ordered Ga0.5Al0.5Ge0.5Si0.5As (space group P3m1); r2SCAN meta-GGA; volume 22.3 Å³ per atom
ordered Cs0.25Rb0.75IrTaO6 (space group Pmm2), temperature: 300; Boltzmann equation in r²SCAN (remark: without scattering by spins); mean lattice thermal conductivity in r2SCAN at 300 K 1.96 W/(m K); lattice thermal conductivity in its worst direction at 300 K by the Boltzmann equation in r2SCAN 1.85 W/(m K); ratio of the best direction's lattice thermal conductivity to the worst's at 300 K by the Boltzmann equation in r2SCAN 1.12
PrZn2 (space group Imma); r2SCAN meta-GGA; density 6.99 g/cm³; energy above competing phases -43 meV/atom; states at Fermi level 0.82 per eV per atom
K4Pt3S5 (space group P63/mcm), (0001) surface plane; r2SCAN meta-GGA; surface energy 0.19 J/m²
GaAlF6 (space group R-3), (11-26) surface; r2SCAN meta-GGA; surface energy 1.02 J/m²
Rb2CdGeS4 (space group Pca21), (100) surface plane; r²SCAN+rVV10 (remark: perhaps lowered by a distortion); surface energy 0.46 J/m²
TaVO4 (space group I41md); r²SCAN+U+rVV10; density 7.43 g/cm³; energy above competing phases -47 meV/atom
Rb3Au2Br (space group I4/mmm); r2SCAN meta-GGA; net magnetic moment 0.00 μB per atom